Computed values

GaN, nearest-neighbor In_Ga–Li_Ga pair, charge -2, atom: N with 2 Ga at 1.87 Å, 1 Li at 2.00 Å and 1 In at 2.06 Å, 2.0 Å from the defect / HSE06 ΔSCF on r2SCAN geometries (remark: such values missed their lab check) / ΔEB(N 1s) relative to the perfect crystal -1.95 eV
monoclinic HfO2 (#14), point defect Re_Hf, with the pure elements as reservoirs / HSE06 (remark: a hybrid suits this metal reservoir poorly; not checked against measurements) / formation energy E_f of the defect with charge -4 for a Fermi level at the top of the valence band 27.48 eV
(100)-oriented HfF4 surface, ligand transfer F* + AlCl3 → Cl* + AlFCl2, which hands Cl to a top Hf atom (originally bonded to 6 F), 1.52 nm² cell / transition-state theory on r2SCAN+rVV10 (remark: this method missed its lab check on barriers; the products lie above the transition state) / log10 k (k in s⁻¹) at 150 °C, starting from the adsorbed state 8.1 / log10 k (k in s⁻¹) at 250 °C, starting from the adsorbed state 8.8 / log10 k (k in s⁻¹) at 350 °C, starting from the adsorbed state 9.3
aqueous cleavage of the Si-C bond of SiF3-CH2SiH3 (a cluster model of SiC or SiCO) by HF with H3O⁺, 3 further explicit waters, etchant at 1 mol/L, its parts already together, associative path / r2SCAN-D4/SMD//B3LYP-D4 (remark: this method missed its lab check) / Gibbs energy of activation at 25 °C taken as the largest increase from the reactants or any preceding minimum 139.3 kJ/mol / log₁₀(k_TST/s⁻¹) per bond (25 °C, [preassociated etchant] = 1 M) -11.6
RhSi (Pnma), free-standing 0.46 nm thick (010) film, 3 atomic layers / PBEsol on rescaled r2SCAN geometries (remark: not checked against measurements) / E − E_bulk per atom at 0 K 0.776 eV per atom / excess energy per unit nominal surface area at 0 K 2.12 J/m2
interstitial H near the interface of amorphous HfO2 on monolayer WS2, 0.4 Å into the monolayer WS2 from interface 1, bonded to 1 O at charge +1, bonded to 1 Hf at charge -1, Fermi level at the VBM of monolayer WS2, against H2 molecules / HSE06+D3(BJ) (remark: one site in one model; not checked against measurements) / formation energy of the +1 charge state -2.14 eV / formation energy of the 0 charge state 1.84 eV
gaseous Si(nPr)(OMe)2, name: dimethoxo(propyl)silicon / G0W0@ωB97X-D3(BJ)//ωB97X-D3(BJ) (remark: not checked against measurements) / binding energy of occupied level 1, counted from the highest, with levels of like energy grouped 7.5 eV / binding energy of occupied level 2, counted from the highest, with levels of like energy grouped 10.6 eV / binding energy of occupied level 3, counted from the highest, with levels of like energy grouped 10.9 eV / binding energy of occupied level 4, counted from the highest, with levels of like energy grouped 11.3 eV / binding energy of occupied level 5, counted from the highest, with levels of like energy grouped 11.6 eV / binding energy of occupied level 6, counted from the highest, with levels of like energy grouped 11.8 eV
aqueous conversion of [Mn(C2O4)(OH)(H2O)3]⁻ (octahedral, sextet, ligand bound by 2 carboxyl O) to [Mn(C2O4)(OH)(H2O)]⁻ (tetrahedral, sextet, ligand bound by 2 carboxyl O), balanced by liquid water; ligand, in any protonation state: oxalate / r2SCAN-D4/SMD//B3LYP-D4 with no outer waters (remark: not checked against measurements) / standard Gibbs energy change at 25 °C 6.5 kJ/mol
MIM structure with a monoclinic HfO2(010) dielectric, TiN(001) electrodes and 7.5 × 10¹⁴ cm⁻² of excess O, N atom (bonded to 1 N at 1.40 Å and 3 Ti at 2.01 to 2.07 Å; 2.6 Å from the defect's centre; in the electrode's outer plane) at interstitial O (0.3 Å into the electrode from the electrode's outer plane) in a stack / PBEsol ΔSCF on r2SCAN geometries (remark: atoms' shifts narrowly missed their lab check; one small model of the interface; includes a wider rearrangement of the stack; atoms move off their sites) / N 1s BE (vs. EF, calibrated to one measured line) 397.69 eV / N 1s core-electron binding energy (CEBE) minus its mean inside the electrode without the defect 0.40 eV / initial-state contribution to the N 1s core-level shift relative to the mean line position inside the electrode without the defect 0.03 eV / N 1s CLS, final-state part (ref. electrode interior mean, no defect) 0.37 eV
2×1-reconstructed (100) face of silicon with each row consisting of identically oriented OH–Si–Si–H dimers, band of the bend of OH bonded to Si (mixed with the Si-O stretch of OH bonded to Si; 2 modes per cell) at the reacting site before the step O-H* + Hf(NEtMe)4 → O-Hf(NEtMe)3* + HNEtMe, 1.2 nm² cell / rev-vdW-DF2 (remark: not checked against measurements) / infrared intensity I⊥ (per cell, field perpendicular to the surface plane) 37 km/mol
hydroxylated bixbyite In2O3(111) with 3.4 bridging OH per nm², etch step *In + *OH + HF(g) + HF(g) → *In-F + HF(g) + H2O(g) (HF turning OH into H2O, with a second HF as the proton's relay), 1.78 nm² cell / HSE06-D3(BJ)//r2SCAN+rVV10 (remark: the saddle covers only a later part of the step; the saddle may be that of another motion) / calculated E_gap (thin slab, incl. surface states, TS) 2.71 eV
the reaction Ni(tmeda)(C2H5)Cl* → Ni(tmeda)Cl* + C2H5* on Al-terminated NiAl(100), tmeda: tetramethylethylenediamine / r2SCAN+rVV10//rev-vdW-DF2 (remark: the same calculation in rev-vdW-DF2 missed its lab check; a bond is so stretched that an adsorbate may be little more than its pieces; a pose with a barely broken bond is lower; no saddle, as the path falls straight to the products) / ΔE_max of the proposed path vs. adsorbed reactant 0.05 eV
MoO2Br2(a) → MoO2Br(a) + Br(a) on Si-terminated t-MoSi2(112) predosed to a coverage of 12.1 O atoms/nm², 1.24 nm² cell / optB88-vdW//rev-vdW-DF2 (remark: the same calculation in rev-vdW-DF2 missed its lab check on clean surfaces' barriers; the surface itself rearranges; the layer rearranges into a higher form than its reference, and a lower one may exist; the layer has a lower arrangement that the search missed; may include a further rebuilding of the surface) / reverse activation barrier from the separately adsorbed products 2.44 eV
dissociation of adsorbed CH3CH(CH3)OH into adsorbed CH3CH(CH3)O and H on C2H5-precovered Ru(0001) (4.9 C2H5 per nm²), 1.02 nm² cell / rev-vdW-DF2 (remark: this method missed its lab check on clean surfaces' barriers; the layer has a lower arrangement that the search missed; the search may have missed a lower arrangement of the layer) / ETS − EIS, with the adsorbed reactant as initial state 0.62 eV / transition-state destabilisation relative to the clean surface, both energies referenced to the gas (positive = less stable) 0.25 eV
β-N4Si3, nearest-neighbor B_Si–C_Si pair, net spin 1 μB at charge -2 and 0 μB at charge -3 / DD-r2SCAN (remark: the pair isn't bound at some charges) / configuration coordinate displacement ΔQ for the -2/-3 transition 3.53 amu^½ Å / maximum atomic displacement between charge states -2 and -3 0.76 Å
additional adsorbed H atom on IrSi(011) (setting b < a < c) with Si termination and a precoverage of 12.7 H per nm², 1.57 nm² cell / r2SCAN+rVV10//rev-vdW-DF2 (remark: the same calculation in rev-vdW-DF2 missed its lab check on clean surfaces) / formation energy with H2(g) as the reference state -0.36 eV / weakening of adsorption relative to the clean surface (positive if weaker) 0.17 eV
wurtzite ZnO (P63mc), Ag on Zn's site next to a vacancy of Zn, charge -2, spin 1/2, about Cs symmetry, nucleus: O with 3 Zn at 1.93 to 1.94 Å and 1 Ag at 2.39 Å, 2.39 Å from the atom with the most spin, mean of 2 alike / HSE06 / p-orbital spin population in the atom's PAW sphere 0.061 electrons
near-interface hydrogen interstitial in HfO2/SiO2/strained Si0.75Ge0.25(001) (lattice-matched in plane to Si), 0.6 Å into the Si0.75Ge0.25 from interface 1, the upper (001) face of Si0.75Ge0.25 against SiO2, bonded to 2 Si at charge +1, bonded to 1 Si at charge -1 / HISS (remark: one site in one model; its rebonding leaves an atom further out short of a bond; the same calculation in HSE06 missed its lab check) / ε(+1/-1) − E_VBM, Si0.75Ge0.25 0.72 eV
Nb_2 cluster on the clean ZrN(100) surface, lowest form found, unreacted with the surface / RPBE (remark: the same calculation in r2SCAN+rVV10 missed its lab check) / average adatom–adatom binding energy per atom of the cluster, isolated-adatom reference (positive = attractive) 1.03 eV / energy required to detach a single atom from the cluster onto the bare surface as an isolated adatom 2.07 eV / energy per metal atom referenced to the bulk phase of the metal 1.94 eV / cohesive energy per atom of the adsorbed cluster, including its bonding to the surface, vs. free atoms (positive = bound) 4.45 eV
•N≡Ga3 dangling bond with an added F, near the interface of Si3N4 on polar-face GaN, 1.0 Å into the GaN from interface 2, the N face, (000-1), of GaN against Si3N4 / r2SCAN (remark: one site in one model; the site was built around H, so may be tight; a lower structure may be missing; the passivant doesn't stay bonded at the defect; the defect moves or rebonds away from this site; its depth differs with its charge; not checked against measurements) / binding energy Eb referenced to an isolated F atom, positive for a bound state, with the defect charge unchanged at -1 2.78 eV / F binding energy Eb (free-atom reference, positive if bound, EF at GaN midgap) 2.78 eV / BE w.r.t. free F atom (positive = bound, EF at GaN CB edge) 3.73 eV
post-reaction complex of the ligand exchange GaH2F + AlH3 → GaH3 + AlH2F in the gas phase, singlet / ωB97X-D3(BJ) / Mayer bond order of the extra hydrogen–aluminum bond connecting the two reactant fragments 0.48 / Hirshfeld fragment charge (first reactant) -0.16 e
carbon-substituted HfO2 in the antipolar orthorhombic Pbca structure (3.12% of anion sites substituted, compensating vacancies on 3.12% of oxygen sites), stress-free, Hf32C2O60 cell / PBEsol (remark: not checked against measurements) / energy difference from the polar Pca2_1 phase, E − E(Pca2_1) -31.4 meV per formula unit
zinc-blende GaP (F-43m), Cl on P's site, net spin 1 μB at charge +1 and 0 μB at charge 0 / r2SCAN (remark: one charge is never the lowest (negative U)) / configuration coordinate displacement ΔQ for the +1/0 transition 12.47 amu^½ Å / maximum atomic displacement between charge states +1 and 0 0.93 Å
amorphous In-Ga-Zn oxide (In:Ga:Zn = 3:1:1), In atom (neighbours O at 2.11, 2.13, 2.14, 2.20, 2.22 and 2.41 Å; nearest metal Ga at 2.96 Å), defect-free, quenched sample 6 / HSE06 ΔSCF on r2SCAN geometries (remark: not checked against measurements; a learned potential made the glass) / In 3d core-level binding energy shift relative to the In average in the defect-free film -0.02 eV